When Y on Al's site next to a vacancy of Al in wurtzite AlN (P63mc) (charge 0, spin 3/2, about Cs symmetry, nucleus: Y with 5 N at 2.15 to 2.61 Å, part of the defect, 4.28 Å from the atom with the most spin) is calculated with DFT-HSE06, the N↑ − N↓ in the atom's Voronoi cell is 0.000 electrons, the N_s↑ − N_s↓ in the atom's PAW sphere is -0.001 electrons, the net p-electron spin within the atom's projector augmented-wave sphere is 0.002 electrons, the d-projected spin magnetization within the atom's PAW sphere is 0.001 electrons and the f-orbital spin population in the atom's PAW sphere is 0.005 electrons.
When the pre-reaction complex of the gas-phase protolysis NbCl5 + PH3 → Nb(PH2)Cl4 + HCl (in the singlet electronic state) is calculated with PW6B95-D3(BJ)//ωB97X-D3(BJ) (remark: not checked against measurements), the 298 K enthalpy referenced to the isolated reactants is -58.2 kJ mol⁻¹.
We ran DFT-HSE06 on a Si atom (bonded to 3 C at 1.83 to 1.88 Å and 1 Si at 2.25 Å; bonded to the added Si; 1.3 Å into the 4H-SiC from the interface) at Si on C's site (charge 0; 0.2 Å into the amorphous SiO2 from the interface) in a stack of SiO2/4H-SiC(1-100) (remark: one small model of the interface) and found that its ground-state Si partial charge from intrinsic atomic orbitals is 0.76 e.
When an additional Fe atom in organosilicate glass (SiCOH) with a 25% fraction of CH2 bridging groups (charge state -1, E_F at midgap, averaged over the lowest-energy site of each cell) is calculated with DFT-r2SCAN (remark: not checked against measurements; the glass is a bond-switching model), the dissolution energy relative to bulk Fe is 4.51 eV and the E_sol vs. isolated Fe atom is -0.12 eV.
We ran optB88-vdW//rev-vdW-DF2 on the reaction Ru(EtCp)* + H* → Ru* + EtCpH* on Al/Ru-terminated RuAl(110) (EtCpH: 1-ethylcyclopentadiene) (remark: the same calculation in rev-vdW-DF2 missed its lab check; DFT didn't follow the whole path) and found that its energy barrier measured from the isolated adsorbed reactants is 2.23 eV.
We ran RPBE on Mg diffusion along the Σ3(111)[1-10] symmetric tilt GB in fcc Cu (remark: the same calculation in r2SCAN missed its lab check) and found that its ΔE_sub of Mg relative to the most stable Mg state there is 0.00 eV and its energy of substitutional Mg paired with an Cu-site vacancy, relative to the lowest-energy Mg state there is 0.87 eV.
We ran r2SCAN ΔSCF on r2SCAN+rVV10 geometries on a C atom (in CO2; bonded to 2 O, and to N of the surface) of reacted CO2 (turned into CH2NO2 (with NH2 from the slab, on Hf)) on aminated m-HfO2(001) (3.8 μ-NH2 nm⁻², 3.8 μ-OH nm⁻²) (coverage 0.95 × 10¹⁴ cm⁻²) (remark: its lab check passed, but had no case like this; the surface is metastable, as it has a lower form; other products may be lower; less sure, as electrons probably drifted into a level that the hole pulls down) and found that its C 1s core ionization energy (relative to the vacuum level of the surface with no adsorbate, calibrated using one experimental peak) is 294.26 eV.
When the band of the O-H stretch of hydrogen-bonded OH bonded to two Zr (the lower in wavenumber of 2 such; one mode per cell) at the reacting site after the step O-H* + MoO2Cl2 → O-MoO2Cl* + HCl on hydroxylated (001) surface of monoclinic ZrO2 with 7.5 bridging OH groups per nm² (in-plane cell area of 1.1 nm²) is calculated with DFT-PBEsol (remark: not checked against measurements; the product may have lower forms; rough, from few k-points), the absolute IR intensity A per cell (E ∥ surface, both directions summed) is 2700 km/mol.
We ran DFT-HSE06 on a Co-on-Hf substitution in HfZrO4 (HZO) (Pc) (polar orthorhombic phase, Hf and Zr in alternate (001) planes, charge -1, spin 2, about C1 symmetry, nucleus: Zr with 7 O at 2.00 to 2.29 Å, 3.54 Å from the atom with the most spin) and found that its N↑ − N↓ in the atom's Voronoi cell is 0.005 electrons, its N_s↑ − N_s↓ in the atom's PAW sphere is 0.001 electrons, its net p-electron spin within the atom's projector augmented-wave sphere is 0.001 electrons and its d-projected spin magnetization within the atom's PAW sphere is 0.003 electrons.
We ran DFT-r2SCAN on Cl substitution for Al at the Al-terminated θ-CuAl₂(001) ∥ Ta-terminated WC-type TaN(0001) CSL interface (most stable site, one solute atom per 1.08 nm², matched at 3:15 surface cells, rotated by 15°, TaN strained by 0.1% and -3.7%) (remark: an idealized interface, with no sites tried inside the TaN) and found that its minimum Cl-Al distance from the solute is 2.24 angstrom, its minimum Cl-Cu distance from the solute is 3.04 angstrom, its Bader charge of the Cl solute is -1.00 e and its Voronoi polyhedral volume of the Cl solute atom is 20.6 Å3.
We ran r2SCAN on PBEsol geometries on randomly distributed Co_Si substitutional defects in orthorhombic Co2Si (dicobalt silicide) (Pnma) (defect concentration 36% on the Si sublattice, 12.0 per 100 sites overall, FM starting configuration) (remark: any ferromagnetism of this host is weak, and may not be real; this functional tends to overestimate metals' moments) and found that its DOS at E_F is 0.60 states/(eV atom).
We ran DFT-HSE06 on N_O near the interface of the SiO2-capped polar faces of GaN (2.6 Å into amorphous SiO2 from interface 2 (N face, (000-1), of GaN), site bonded to 2 Si) (remark: one site in one model; this method missed its lab check; includes rebonding) and found that its mass-weighted displacement ΔQ between charge states +1 and 0 is 8.4 amu^½ Å.
We ran DFT-r2SCAN on O at an interstitial site in amorphous In-Ga-Zn oxide (In:Ga:Zn = 5:1:6 at. ratio) (at a site where it rests at charge 0 as a peroxide ion, with O bonded to Ga at 1.88 Å, In at 2.37 Å, and O bonded to Zn at 2.01 Å, Zn at 2.12 Å, In at 2.36 Å, Fermi level at the conduction band minimum, against ½O2) (remark: a learned potential made the glass; not checked against measurements, and a related check on crystals missed; one site in one model; includes a lasting rearrangement of the glass) and found that its E_form, charge state -2 is -0.52 eV.
We ran r2SCAN+rVV10 on a free-standing (101) film of 6 cation layers cut from tetragonal (P42/nmc) ZrO2 (indexed on a 3.6 × 3.6 × 5.2 Å cell, bare, doped with 1 Si for Zr per 45 Å² cell, dopants in the second cation layer) (remark: not checked against measurements) and found that its mean change on doping in the bond vectors of cation layer 1, counted from the face near the dopants is 0.43 angstrom, its mean change on doping in the bond vectors of cation layer 2, counted from the face near the dopants is 0.34 angstrom, its mean change on doping in the bond vectors of cation layer 3, counted from the face near the dopants is 0.18 angstrom, its mean change on doping in the bond vectors of cation layer 4, counted from the face near the dopants is 0.07 angstrom, its mean change on doping in the bond vectors of cation layer 5, counted from the face near the dopants is 0.03 angstrom and its mean change on doping in the bond vectors of cation layer 6, counted from the face near the dopants is 0.03 angstrom.
We ran DFT-HSE06 on a Zn-on-In substitution adjacent to a Mg-on-In substitution in bixbyite indium oxide (Ia-3) (most stable configuration of each charge state) (remark: not checked against measurements) and found that its P_min (q = 0), lowest principal value of the elastic dipole tensor P_ij (P > 0 for expansion) is -11.8 eV, its median of the three elastic dipole tensor eigenvalues for the defect with charge 0 (positive when the crystal tends to expand) is -7.2 eV and its maximum eigenvalue of the elastic dipole tensor P_ij for q = 0 (positive = expansive) is -3.5 eV.
We ran DFT-HSE06 on interstitial O near the interface of amorphous ZrO2 on amorphous Al2O3 (1.2 Å into the amorphous Al2O3 from interface 2, bonded to 1 Al + 1 O + 1 Zr at charge 0, bonded to 2 Al + 1 Zr at charge -2) (remark: one site in one model; a metastable level; this method missed its lab check) and found that its thermodynamic transition level ε(0/-1) relative to the valence band maximum of amorphous ZrO2 is 2.60 eV, its E_C − E_t (0/-1, a-ZrO2) is 2.46 eV, its thermodynamic transition level ε(0/-1) relative to the valence band maximum of amorphous Al2O3 is 2.25 eV and its E_C − E_t (0/-1, a-Al2O3) is 3.19 eV.
When randomly distributed Ge_Al substitutional defects in tetragonal CuAl2 (copper dialuminide) (I4/mcm) (11.9 defects per 100 lattice sites, i.e. 18% of the Al sublattice) is calculated with r2SCAN on PBEsol geometries, the DOS at E_F is 0.27 states/(eV atom).
We ran DFT-r2SCAN on an O atom (neighbours Ga at 1.85 Å (which has 5 O), Ga at 1.85 Å (5 O), In at 2.07 Å (5 O); 3.45 Å from the defect) at interstitial H (charge -1; as H on metal; nearest metals In at 1.8 Å, Ga at 2.2 Å, Ga at 2.5 Å, Ga at 2.7 Å and In at 2.8 Å) in amorphous oxide with a metal composition of In:Ga:Zn = 1:4:1 (remark: such values missed their lab check; a learned potential made the glass; usually not the lowest form at this charge; includes a lasting rearrangement of the glass) and found that its C_Q(¹⁷O) is 4.66 MHz and its EFG asymmetry parameter η is 0.62.
We ran RPBE//r2SCAN+rVV10 on the reaction O-H* + O-GeBr3* → (O)2GeBr2* + HBr (later ligand exchange; following O-H* + GeBr4 → O-GeBr3* + HBr; the grafted Ge is bonded to one O of the surface) on SiO2 (amorphous, OH coverage 4.1 nm⁻²) (in-plane supercell area of 1.45 nm²) (remark: r2SCAN+rVV10 missed its lab check on barriers; one patch of a glass that a learned potential made) and found that its activation energy is 1.40 eV and its reverse activation barrier E_a,r with respect to the adsorbed products is 0.72 eV.
When Sn diffusion by exchange with a vacancy in cubic Ni3Si (trinickel silicide) (Pm-3m) (starting from an Sn_Ni–V_Ni pair, whose minimum-energy arrangement puts Sn on the Si sublattice) is calculated with RPBE on r2SCAN geometries (remark: not checked against measurements; the host rearranges differently round the pair and the lone vacancy), the vacancy–solute binding energy, positive for attraction is 0.62 eV.
We ran rev-vdW-DF2//r2SCAN+rVV10 on the reaction Hf(NMe2)2* + F* + Ga(NMe2)3(g) → Hf(NMe2)3* + GaF(NMe2)2(g) at a top Hf atom (originally bonded to 6 F) on amorphous HfOF2 (1.39 nm² cell) (remark: not checked against measurements; one site of one small amorphous model) and found that its reaction energy of ligand uptake is 0.53 eV.
When an In atom (bonded to 5 O at 2.06 to 2.16 Å) in amorphous In-Ga-Zn oxide (In:Ga:Zn = 3:2:1) (defect-free, quenched sample 6) is calculated with r2SCAN with semicore states (remark: such values missed their lab check, which had only other elements; a learned potential made the glass), the ¹¹⁵In quadrupole coupling C_Q (eQV_zz/h) is 182 MHz.
When W-site Sc at an edge dislocation with b ∥ ⟨100⟩ in cubic W (tungsten) (Im-3m) (b = ⟨100⟩, line direction ⟨011⟩, slip plane (011), defect spacing of 8.9 Å along the line) is calculated with DFT-PBEsol (remark: the same calculation in r2SCAN missed its lab check), the segregation energy to the dislocation, sign chosen so that positive means attraction is 1.35 eV.
When interstitial O in amorphous In-Ga-Zn oxide (In:Ga:Zn = 2:3:1) (at a site where it rests at charge 0 as a peroxide ion, with O bonded to Ga at 1.90 Å, In at 2.16 Å, and O bonded to Ga at 1.94 Å, Zn at 2.18 Å, Fermi level at the conduction band minimum, against ½O2) is calculated with DD-PBE0 (remark: a learned potential made the glass; not checked against measurements, and a related check on crystals missed; one site in one model; includes a lasting rearrangement of the glass), the E_form, charge state -2 is -2.67 eV.